DFT results

CCSD(T)//ωB97X-D3(BJ) predicts that the process e⁻ + Nb(OH)2 → Nb(OH)⁻ + OH (DEA, gas phase) (remark: not checked against measurements) has a thermochemical threshold at 0 K of 4.81 eV.
CCSD(T)//ωB97X-D3(BJ) gives the gas-phase electron-impact dissociative ionization e + GeClI → GeCl⁺ + I + 2e (remark: not checked against measurements) a thermochemical threshold at 0 K of 10.06 eV.
r2SCAN-D4//ωB97X-D3(BJ) gives the gas-phase DEA channel Si(CF3)2 + e⁻ → Si(CF3) + CF3⁻ (remark: not checked against measurements) a thermochemical threshold at 0 K of 1.23 eV.
PBE0-D3(BJ)//ωB97X-D3(BJ) gives the gas-phase dissociative ionization e⁻ + MoCl4(NMe2) → MoCl3(NMe2)⁺ + Cl + 2 e⁻ (remark: not checked against measurements) a thermochemical threshold at 0 K of 9.77 eV.